Simulation summary

Q: What does LC-ωPBE-D3(BJ)/SMD//B3LYP-D4 give for F⁻ attack on a SiH₂(OH)-Ge(SiH₃)₃ cluster representing SiGe with Si–Ge bond rupture in aqueous medium (3 further explicit waters, etchant at 1 mol/L, an alternative to the lowest path found, direct path with no adduct) (remark: this method missed its lab check; ωB97M-V's barriers for Ge and SiGe are far above those from measured etch rates)?
A: The Δ‡G at 25 °C (greatest increase from the reactants or any preceding local minimum) is 82.4 kJ mol⁻¹.

Task: estimate the ωB97M-V/SMD//B3LYP-D4 result for water-induced Si–C bond rupture in a low-κ organosilicate modeled as a SiF₃-CH₃ cluster in aqueous solution (3 further explicit waters, in pure water, associative path) (remark: this method missed its lab check).
Answer: Δ‡G at 25 °C (greatest increase from the reactants or any preceding local minimum) 152.8 kJ mol⁻¹ and log10(k_Eyring/s⁻¹) per bond at 25 °C in pure water -14.0

Q: What does r2SCAN-D4/SMD//B3LYP-D4 give for the Si-O bond-breaking step in wet etching of Al silicate by aqueous HF (cluster model Si(OH)₃-OAl(OH)₂(H₂O)) (3 further explicit waters, etchant at 1 mol/L, associative path) (remark: this method missed its lab check; the metal has fewer neighbors than in many solids, so may react far more easily than its film; the metal may hold too few waters; forms with a further bridge, which can be much lower, were left out)?
A: The Δ‡G at 25 °C (greatest increase from the reactants or any preceding local minimum) is 53.1 kJ mol⁻¹ and the lg(k/s⁻¹) per bond from Eyring theory at 25 °C and c(etchant) = 1 mol/L is 3.5.

Task: estimate the LC-ωPBE-D3(BJ)/SMD//B3LYP-D4 result for H₂F₃⁻ attack on Si(OH)₃-OH in aqueous solution with Si–O bond cleavage (3 further explicit waters, etchant at 1 mol/L, an alternative to the lowest path found, associative path) (remark: this method missed its lab check).
Answer: Δ‡G at 25 °C (greatest increase from the reactants or any preceding local minimum) 55.8 kJ mol⁻¹